With GGA-PBEsol, we obtain for AlInO3 (space group R3c) ((0001) biaxial strain, ε = +0.8%) an electron effective mass of 0.28 m₀.
Calculations on Cu2NiSnS4 (space group Fmm2) with GGA-PBEsol yield a theoretical density of 4.891 g/cm³, an average nearest-neighbor distance of 2.233 angstrom, a unit cell dimension a of 7.476 angstrom, a lattice parameter b of 7.485 angstrom, a lattice constant c of 10.50 angstrom and a mean bond length between the Ni site and its 4 nearest neighbours of 2.176 angstrom.